Calculated properties

## gas-phase dissociative ionization e⁻ + FeCp → Fe + Cp⁺ + 2 e⁻
r²SCAN-D4//ωB97X-D3(BJ) results
remark: not checked against measurements; a ground state's spin is unsure
thermochemical threshold Eth(0 K): 11.09 eV

## wurtzite GaN with Be on 8.33% of the cation sites and Ti on 8.33% of the cation sites, stress-free, one quasi-random Ga40Be4Ti4N48 cell
r²SCAN+rVV10 results
remark: this method missed its lab check
ε∞ (E ⊥ c): 5.65
optical dielectric constant along the c-axis: 5.92

## In-doped wurtzite AlN with In on 33.3% of cation sites, (0001)-oriented film at +3% epitaxial strain, biaxial, one Al32In16N48 special quasirandom structure, uniform switching through the hexagonal layered (h-BN-type) phase
HSE06 on r²SCAN+rVV10 geometries results
remark: not checked against measurements
ferroelectric switching barrier: 334.6 meV per formula unit

## rhombohedral BTO, C substitutional on O, at the chemical-potential limit giving the lowest formation energy, Δμ(C) = 0 eV, Δμ(O) = -4.56 eV (elemental references)
r²SCAN with HSE06 band edges results
remark: an unsure finite-size correction; not checked against measurements
formation energy (charge +6, Fermi level at VBM): -11.63 eV
energy of defect formation with the Fermi level at the gap centre: 0.25 eV